Calculated properties

Dy$_3$CdO$_2$(BH$_4$)$_2$Br$_3$F$_2$ (space group P3) by r2SCAN+rVV10 -> closest approach in energy of the top valence band to the next lower band around the VBM 0.00 eV, lowest hole effective mass in any crystal direction 1.25 m_e, depth of the highest opposite-spin valence state below the valence band maximum 0.00 eV, separation ΔE between the top valence band and the next lower band at the hole band edge 0.00 eV
Na$_2$SrTeI$_2$ (space group P4/nmm) by r2SCAN+rVV10 -> closest approach in energy of the top valence band to the next lower band around the VBM 0.00 eV, lowest hole effective mass in any crystal direction 0.47 m_e, depth of the highest opposite-spin valence state below the valence band maximum 0.00 eV, separation ΔE between the top valence band and the next lower band at the hole band edge 0.00 eV
K$_2$Bi$_2$Ti$_3$O$_{10}$ (space group Aea2) by r2SCAN+rVV10 -> closest approach in energy of the top valence band to the next lower band around the VBM 0.00 eV, lowest hole effective mass in any crystal direction 2.52 m_e, depth of the highest opposite-spin valence state below the valence band maximum 0.00 eV, separation ΔE between the top valence band and the next lower band at the hole band edge 0.24 eV
CaMg$_2$Mn$_2$(CN$_2$)$_5$ (space group P-1) by r2SCAN+rVV10 -> closest approach in energy of the top valence band to the next lower band around the VBM 0.33 eV, lowest hole effective mass in any crystal direction 0.75 m_e, depth of the highest opposite-spin valence state below the valence band maximum 0.00 eV, separation ΔE between the top valence band and the next lower band at the hole band edge 0.54 eV
Mg$_{35}$Mn$_4$GeO$_{40}$ (space group Cm) by r2SCAN+U -> closest approach in energy of the top valence band to the next lower band around the VBM 0.41 eV, depth of the highest opposite-spin valence state below the valence band maximum 0.00 eV
Tl4Sr8AlNb10ReO40 (space group P4/m) by r2SCAN -> closest approach in energy of the top valence band to the next lower band around the VBM 0.00 eV, depth of the highest opposite-spin valence state below the valence band maximum 0.00 eV